We ran DFT-PBEsol on the V_Sc^{0} defect (8-fold site) in Sc4BiSe2 in P21/m (28-atom cell) and found that its average DOS within approximately ±0.4 eV of the Fermi level is 0.707 states/eV per atom.

When the Ga_Zn defect in Rb2ZnAsH in P21/m (1 in 6) is calculated with AM05 (remark: doubtful: it includes the strain energy of another functional's geometry), the energy of substitution is 0.5 eV.

We ran PET-OMat-S (machine-learned potential) on a (100)-oriented surface of Tb2BiO2 in I4/mmm (7.7 Å film) and found that its γ_surf is 0.8 J/m^2.

When a (100)-oriented surface of SrAu2Zn2 in P4/nmm (9.0 Å film) is calculated with DFT-r2SCAN (remark: doubtful: the k-mesh, or the interpolation on it, may be too coarse), the average DOS within approximately ±0.2 eV of the Fermi level is 0.409 states/eV per atom.

We ran DFT-r2SCAN on the Sb_Nb defect in L12 NbRh3 (25% Sb) and found that its average DOS within approximately ±0.4 eV of the Fermi level is 0.655 states/eV per atom.

We ran DFT (LDA) on HCrO2 in Pc and found that its largest on-site spin moment is 2.620 μB.

When the Cl_F defect (site 3 of 3) in Ge2ZrF8 in C2/m (1 in 32) is calculated with r²SCAN+rVV10 (remark: doubtful: the cells may differ in a second way, such as a distortion that only some of them made, so their differences needn't come from the stated change), the energy of substitution is 1.9 eV.

We ran DFT-PBEsol on KEuPdO3 in C2/m and found that its largest on-site spin moment is 6.137 μB.

When a (110)-oriented surface of V3Mo2Ru in P4/mmm (6.4 Å film) is calculated with MS0, the work function φ is 4.7 eV.

We ran DFT-r2SCAN on the (010) surface of Au2GaTe3 in Cc (13.1 Å film) and found that its γ_surf is 0.3 J/m^2.

When a (010)-oriented surface of Cs2BaCd2O4 in C2/m (4.0 Å film) is calculated with DFT-HSE06, the calculated minimum vertical band gap is 2.701 eV.

We ran HISS on the (11-20) surface of InAl4P4As in R3m (5.9 Å film) and found that its electron affinity χ is 4.8 eV.

When MnNiZn4Cd2 in P4/mmm is calculated with PET-OMat-S (machine-learned potential), the incompressibility is 68 GPa.

We ran DFT-r2SCAN on a (100)-oriented surface of LaNiRuGe2 in I-4m2 (12.2 Å film) and found that its work function φ is 3.7 eV.

We ran MS-B86bl on the Al_Si defect (next to 3 Ge, 2 Si and 5 W) in ordered WGe0.75Si1.25 in Amm2 (5% Al) and found that its average DOS within approximately ±0.4 eV of the Fermi level is 0.200 states/eV per atom.

We ran HSE06+D3(BJ) on a nanosheet of TaPtS2Se2 in Cm (3 layers) and found that its calculated energy band gap is 0.0 eV.

We ran MACE-MPA-0 (machine-learned potential) on a (101)-oriented surface of LaNi4Zn2 in I4/mmm (11.7 Å film) and found that its γ_surf is 1.4 J/m^2.

When a (11-20)-oriented surface of Ti4Ru in R-3m (6.6 Å film) is calculated with DFT-r2SCAN, the γ_surf is 2.3 J/m^2.

We ran DFT-PBEsol on the (001) surface of rock-salt YSb in Fm-3m (9.2 Å film) and found that its γ_surf is 0.6 J/m^2.

When Cs4TeSeO8 in Cmmm is calculated with DFT-r2SCAN, the heat of formation is -1.2 eV atom⁻¹.

When HfTi3Cu2 in P4mm is calculated with DFT-PBEsol, the second-order elastic constant C33 is 172.8 GPa, the second-order elastic constant C44 is 82.55 GPa, the Poisson's ratio (Voigt–Reuss–Hill average) is 0.314, the polycrystalline longitudinal elastic wave velocity v_l is 5.152 km/s, the v_t (polycrystal) is 2.684 km/s and the elastic-constant Debye temperature T_D is 357.6 K.

When AgIn2Sn2 in I4mm is calculated with DFT-r2SCAN, the average DOS within approximately ±0.4 eV of the Fermi level is 0.438 states/eV per atom.

We ran DFT-PBEsol on Ru2B3 in P63/mmc and found that its average DOS within approximately ±0.4 eV of the Fermi level is 0.217 states/eV per atom.

We ran DFT-r2SCAN on a (010)-oriented surface of RuInO4 in P2/c (11.4 Å film) (remark: not the ground state; doubtful: two programs disagree under PBEsol) and found that its largest on-site spin moment is 1.649 μB.

We ran DFT-HSE06 on a (11-20)-oriented surface of VMoN2 in P-6m2 (4.2 Å film) and found that its work function φ is 4.0 eV.

We ran r²SCAN+rVV10 on the V_Ni^{0} defect in TiCo2Ni in P4/mmm (32-atom cell, from the pure elements) (remark: doubtful: it includes the strain energy of another functional's geometry) and found that its defect formation enthalpy ΔH_f is 2.2 eV.

When a (001)-oriented surface of V4Rh4Co in I4/mmm (3.6 Å film) is calculated with DFT-HSE06, the work function φ is 4.5 eV.

When the Al_Cd defect in CuCd2GaTe4 in I-42m (1 in 8) is calculated with DFT-HSE06, the calculated largest gap near E_F is 1.197 eV and the calculated HOMO-LUMO energy gap ΔE_HL is 0.000 eV.

We ran DFT-PBEsol on the Zn_Al defect (site 2 of 4) in TiCo2Ni3Al4 in P4mm (12.5% Zn) and found that its average DOS within approximately ±0.4 eV of the Fermi level is 0.640 states/eV per atom, its spin polarisation near the Fermi level is 3.82 %, its total spin moment m_s of the cell is 0.779 μB and its largest on-site spin moment is 0.251 μB.

We ran DFT-PBEsol on the (110) surface of PaO2 in Fm-3m (3.8 Å film) and found that its work function φ is 2.3 eV.

We ran DFT-r2SCAN on a neutral Zr vacancy in Ba2ZrPdO6 in Fm-3m (40-atom cell) and found that its total spin moment m_s of the cell is 4 μB and its largest on-site spin moment is 0.438 μB.

We ran DFT-r2SCAN on the As_In^{0} defect (next to 4 P) in ordered In0.8Ga0.2P0.8As0.2 in I-4m2 (30-atom cell, from the pure elements) and found that its defect formation enthalpy ΔH_f is 2.4 eV.